Calculated properties

titanium tin osmium oxide (Ti<sub>15</sub>Sn<sub>4</sub>OsO<sub>40</sub>) [P-1], (011) slab
functional: r2SCAN
surface energy σ: 1.04 J m-2

BaAg<sub>2</sub>GeSeS<sub>3</sub> [Cm], (010) slab
functional: r2SCAN
surface energy σ: 0.53 J m-2

intermetallic ZrTc [Pm-3m], (111) slab
functional: r2SCAN
surface energy σ: 2.51 J m-2

PdPt3Hg4 [P4/mmm], (221) surface
functional: PBEsol
surface energy σ: 1.20 J m-2

magnesium zinc telluride (MgZnTe<sub>2</sub>) [I-42d], (100) slab
functional: r2SCAN
surface energy σ: 0.45 J m-2

lithium silver fluoride (LiAgF<sub>4</sub>) [I4/mcm], (110) slab
functional: r2SCAN
remark: perhaps lowered by a distortion
surface energy σ: 0.26 J m-2

LiGaSi2O6 [C2/c], (110) surface
functional: r2SCAN
surface energy σ: 0.87 J m-2

SbAs<sub>3</sub>O<sub>9</sub> [P2<sub>1</sub>/c], (100) slab
functional: r2SCAN
surface energy σ: 0.35 J m-2